First-principles data

orthorhombic Ag3Ga2 [Pnma, #62] by DFT-r2SCAN => permittivity at 633 nm (ε1) -27, permittivity at 633 nm (ε2) 18
monoclinic LaRh2Bi2 [P21/m, #11] by DFT-HSE06 => computed band gap 0.00 eV